When ZrTiSiGe (Pmm2) (2 + 2 superlattice) is calculated with DFT-PBEsol, the volume is 16.4 Å³/atom. We ran LAK on CrNi3 (P4/mmm) and found that its computed band gap is 0.00 eV.